DFT results

Crystal; System; Functional; Remark; Result
melt-quenched amorphous InGaZnO4 (quench rate 3 K/ps); "O atom (bonded to 1 In, 1 Ga and 2 Zn; 3.73 Å from the defect) at an O vacancy (charge 0; the missing O was bonded to 1 In, 1 Ga and 2 Zn; nearest metals Ga at 1.6 Å, Zn at 1.9 Å, Zn at 2.5 Å, In at 2.5 Å and Ga at 3.5 Å)"; LAK on r2SCAN geometries; "such values missed their lab check; a learned potential made the glass"; ¹⁷O NMR quadrupolar coupling parameter C_Q 2.22 MHz
amorphous oxide with a metal composition of In:Ga:Zn = 1:1:2; "O atom (bonded to 1 Ga and 2 Zn; 2.73 Å from the defect) at interstitial H (charge -1; as a hydroxyl; nearest metals Zn at 2.3 Å, Zn at 2.4 Å, In at 2.5 Å, Zn at 2.8 Å and Zn at 3.1 Å)"; r²SCAN; "such values missed their lab check; a learned potential made the glass; metals trap two of the electrons, and in HSE06 such forms are almost never as stable as charge +1"; "¹⁷O NMR quadrupolar coupling parameter C_Q -4.15 MHz; EFG asymmetry parameter η 0.70"
amorphous oxide with a metal composition of In:Ga:Zn = 2:1:1; "O atom (bonded to 3 In; 3.09 Å from the defect) at an O vacancy (charge 0; the missing O was bonded to 3 In and 1 Zn; nearest metals Zn at 1.7 Å, In at 2.1 Å, In at 2.1 Å, In at 2.6 Å and In at 3.5 Å)"; HSE06 on r2SCAN geometries; "such values missed their lab check; a learned potential made the glass"; ¹⁷O NMR quadrupolar coupling parameter C_Q 4.98 MHz
amorphous In-Ga-Zn oxide (In:Ga:Zn = 3:1:2); "O atom (bonded to 2 In, 1 Ga and 1 Zn; to 1 In and 3 Zn without the defect; 3.54 Å from the defect) at interstitial H (charge -1; as a hydroxyl; nearest metals Ga at 2.3 Å, In at 2.7 Å, In at 2.7 Å, Zn at 3.1 Å and In at 3.2 Å)"; r²SCAN; "such values missed their lab check; a learned potential made the glass; metals trap two of the electrons, and in HSE06 such forms are almost never as stable as charge +1; includes a lasting rearrangement of the glass"; "¹⁷O NMR quadrupolar coupling parameter C_Q 1.91 MHz; EFG asymmetry parameter η 0.76"
amorphous In-Ga-O with In:Ga = 2:1; "O atom (neighbours Ga at 1.90 Å (which has 5 O), Ga at 1.99 Å (4 O), In at 2.13 Å (6 O), In at 2.43 Å (6 O); 2.79 Å from the defect) at an O vacancy (charge +2; the missing O was bonded to 1 In and 2 Ga; nearest metals Ga at 2.3 Å, Ga at 2.4 Å, In at 2.4 Å, Ga at 3.1 Å and Ga at 3.1 Å)"; r²SCAN; "such values missed their lab check; a learned potential made the glass; the structure isn't a minimum in HSE06; includes a lasting rearrangement of the glass"; "¹⁷O NMR quadrupolar coupling parameter C_Q -3.20 MHz; EFG asymmetry parameter η 0.42"
amorphous oxide with a metal composition of In:Ga:Zn = 4:2:3; "O atom (bonded to 2 Ga and 1 Zn; 2.55 Å from the defect) at interstitial H (charge +1; as a hydroxyl; nearest metals In at 2.7 Å, Ga at 2.7 Å, In at 2.8 Å, In at 2.8 Å and Ga at 3.2 Å)"; HSE06 on r2SCAN geometries; "such values missed their lab check; a learned potential made the glass"; ¹⁷O NMR quadrupolar coupling parameter C_Q 3.78 MHz
amorphous In-Ga-Zn oxide (In:Ga:Zn = 1:2:1); O atom (bonded to 2 Ga and 1 Zn at 1.84 to 2.05 Å), defect-free, quenched sample 4; HSE06 on r2SCAN geometries; "such values missed their lab check; a learned potential made the glass"; ¹⁷O NMR quadrupolar coupling parameter C_Q 5.30 MHz
amorphous In-Ga-Zn oxide (In:Ga:Zn = 2:1:2); O atom (bonded to 1 In, 1 Ga and 2 Zn at 1.90 to 2.11 Å), defect-free, quenched sample 1; LAK on r2SCAN geometries; "such values missed their lab check; a learned potential made the glass"; ¹⁷O NMR quadrupolar coupling parameter C_Q 1.33 MHz
amorphous In2O3; "O atom (bonded to 4 In; 3.53 Å from the defect) at interstitial H (charge -1; as a hydroxyl; nearest metals In at 2.7 Å, In at 2.8 Å, In at 2.9 Å, In at 3.0 Å and In at 3.1 Å)"; HSE06 on r2SCAN geometries; "such values missed their lab check; a learned potential made the glass; it may ionize in a larger cell; metals trap two of the electrons, and in HSE06 such forms are almost never as stable as charge +1"; ¹⁷O NMR quadrupolar coupling parameter C_Q 2.39 MHz
amorphous In-Ga-O with In:Ga = 1:1; O atom (bonded to 1 In and 2 Ga at 1.88 to 2.17 Å), defect-free, melt-quenched sample 1; HSE06 on r2SCAN geometries; "such values missed their lab check; a learned potential made the glass"; ¹⁷O NMR quadrupolar coupling parameter C_Q 4.61 MHz
amorphous In-Ga-Zn oxide (In:Ga:Zn = 4:1:1); "O atom (bonded to 1 In, 1 Ga and 1 Zn; 3.08 Å from the defect) at an O vacancy (charge 0; the missing O was bonded to 1 In, 1 Ga and 2 Zn; nearest metals Ga at 1.6 Å, In at 1.7 Å, Zn at 2.4 Å, Zn at 2.5 Å and Zn at 3.5 Å)"; HSE06 on r2SCAN geometries; "such values missed their lab check; a learned potential made the glass"; ¹⁷O NMR quadrupolar coupling parameter C_Q -3.88 MHz
amorphous In-Ga-Zn oxide (In:Ga:Zn = 1:3:6); "O atom (bonded to 1 Ga and 3 Zn; 2.92 Å from the defect) at an O vacancy holding two H (charge 0; as two H on metals; the missing O was bonded to 1 Ga and 3 Zn; nearest metals Zn at 2.0 Å, Zn at 2.1 Å, Ga at 2.6 Å, Zn at 2.8 Å and Zn at 3.3 Å)"; r²SCAN; "such values missed their lab check; a learned potential made the glass"; "¹⁷O NMR quadrupolar coupling parameter C_Q 3.68 MHz; EFG asymmetry parameter η 0.56"
amorphous oxide with a metal composition of In:Ga:Zn = 10:1:1; "O atom (bonded to 2 In and 1 Zn; 3.82 Å from the defect) at an O vacancy holding one H (charge +1; as H on metal; the missing O was bonded to 4 In; nearest metals In at 2.0 Å, In at 2.3 Å, In at 2.6 Å, In at 2.7 Å and Ga at 3.4 Å)"; HSE06 on r2SCAN geometries; "such values missed their lab check; a learned potential made the glass"; ¹⁷O NMR quadrupolar coupling parameter C_Q 4.35 MHz